With DFT (r2SCAN), we obtain for Sc4Ru2Sn5 [P2/m, monoclinic] an absorptive part of the interband relative permittivity at 0.5 eV of 87, an absorptive part of the interband relative permittivity at 0.75 eV of 59, an absorptive part of the interband relative permittivity at 1 eV of 38, an absorptive part of the interband relative permittivity at 1.25 eV of 30, an absorptive part of the interband relative permittivity at 1.5 eV of 27 and an absorptive part of the interband relative permittivity at 2 eV of 21.
Calculations on Li7Ge2 [Cmmm, orthorhombic] with DFT (r2SCAN) yield an absorptive part of the interband relative permittivity at 0.5 eV of 4.4, an absorptive part of the interband relative permittivity at 0.75 eV of 7.4, an absorptive part of the interband relative permittivity at 1 eV of 14, an absorptive part of the interband relative permittivity at 1.25 eV of 12, an absorptive part of the interband relative permittivity at 1.5 eV of 13 and an absorptive part of the interband relative permittivity at 2 eV of 20.
Calculations on TiSn [Pnma, orthorhombic] with DFT (r2SCAN) yield an absorptive part of the interband relative permittivity at 3 eV of 12 and an absorptive part of the interband relative permittivity at 5 eV of 14.
With DFT (r2SCAN), we obtain for Y2MoCoSi2C [Cm, monoclinic] an absorptive part of the interband relative permittivity at 0.5 eV of 53, an absorptive part of the interband relative permittivity at 0.75 eV of 23, an absorptive part of the interband relative permittivity at 1 eV of 27, an absorptive part of the interband relative permittivity at 1.25 eV of 26, an absorptive part of the interband relative permittivity at 1.5 eV of 19 and an absorptive part of the interband relative permittivity at 2 eV of 18.
Calculations on Y3Pd3Zn [Cmcm, orthorhombic] with DFT (r2SCAN) yield an absorptive part of the interband relative permittivity at 0.5 eV of 91, an absorptive part of the interband relative permittivity at 0.75 eV of 59, an absorptive part of the interband relative permittivity at 1 eV of 41, an absorptive part of the interband relative permittivity at 1.25 eV of 28, an absorptive part of the interband relative permittivity at 1.5 eV of 20 and an absorptive part of the interband relative permittivity at 2 eV of 12.
With DFT (r2SCAN), we obtain for Mn4AuS8 [F-43m, cubic] an absorptive part of the interband relative permittivity at 3 eV of 12 and an absorptive part of the interband relative permittivity at 5 eV of 6.3.
Calculations on LaZn5 [P6/mmm] with DFT (r2SCAN) yield an absorptive part of the interband relative permittivity at 0.5 eV of 65, an absorptive part of the interband relative permittivity at 0.75 eV of 33, an absorptive part of the interband relative permittivity at 1 eV of 32, an absorptive part of the interband relative permittivity at 1.25 eV of 33, an absorptive part of the interband relative permittivity at 1.5 eV of 33 and an absorptive part of the interband relative permittivity at 2 eV of 28.
With DFT (r2SCAN), we obtain for Hf2FeRu [P4/mmm, tetragonal] an absorptive part of the interband relative permittivity at 3 eV of 19 and an absorptive part of the interband relative permittivity at 5 eV of 15.
Calculations on YAgZn2 [Fm-3m] with DFT (r2SCAN) yield an absorptive part of the interband relative permittivity at 0.5 eV of 20, an absorptive part of the interband relative permittivity at 0.75 eV of 29, an absorptive part of the interband relative permittivity at 1 eV of 30, an absorptive part of the interband relative permittivity at 1.25 eV of 25, an absorptive part of the interband relative permittivity at 1.5 eV of 21 and an absorptive part of the interband relative permittivity at 2 eV of 13.
With DFT (r2SCAN), we obtain for Ti2CuGa [P4/mmm, tetragonal] an absorptive part of the interband relative permittivity at 0.5 eV of 59, an absorptive part of the interband relative permittivity at 0.75 eV of 30, an absorptive part of the interband relative permittivity at 1 eV of 25, an absorptive part of the interband relative permittivity at 1.25 eV of 20, an absorptive part of the interband relative permittivity at 1.5 eV of 18 and an absorptive part of the interband relative permittivity at 2 eV of 15.
Calculations on Hf2NbGe2 [P4/mbm, tetragonal] with DFT (r2SCAN) yield an absorptive part of the interband relative permittivity at 0.5 eV of 43, an absorptive part of the interband relative permittivity at 0.75 eV of 30, an absorptive part of the interband relative permittivity at 1 eV of 30, an absorptive part of the interband relative permittivity at 1.25 eV of 27, an absorptive part of the interband relative permittivity at 1.5 eV of 23 and an absorptive part of the interband relative permittivity at 2 eV of 16.
Calculations on Ti3AuC [Pm-3m, cubic] with DFT (r2SCAN) yield an absorptive part of the interband relative permittivity at 0.5 eV of 12, an absorptive part of the interband relative permittivity at 0.75 eV of 12, an absorptive part of the interband relative permittivity at 1 eV of 24, an absorptive part of the interband relative permittivity at 1.25 eV of 24, an absorptive part of the interband relative permittivity at 1.5 eV of 18 and an absorptive part of the interband relative permittivity at 2 eV of 31.
With DFT (r2SCAN), we obtain for Sc6Al2CO [Fm-3m] an absorptive part of the interband relative permittivity at 3 eV of 14 and an absorptive part of the interband relative permittivity at 5 eV of 5.3.
With DFT (r2SCAN), we obtain for Zr5GaSb2 [I4/mcm, tetragonal] an absorptive part of the interband relative permittivity at 3 eV of 11 and an absorptive part of the interband relative permittivity at 5 eV of 9.4.
With DFT (r2SCAN), we obtain for CaPd4Cu2 [I4/mmm, tetragonal] an absorptive part of the interband relative permittivity at 3 eV of 11 and an absorptive part of the interband relative permittivity at 5 eV of 5.7.
Calculations on In2Ga2Sn [C2/m, monoclinic] with DFT (r2SCAN) yield an absorptive part of the interband relative permittivity at 0.5 eV of 170, an absorptive part of the interband relative permittivity at 0.75 eV of 120, an absorptive part of the interband relative permittivity at 1 eV of 93, an absorptive part of the interband relative permittivity at 1.25 eV of 71, an absorptive part of the interband relative permittivity at 1.5 eV of 56 and an absorptive part of the interband relative permittivity at 2 eV of 33.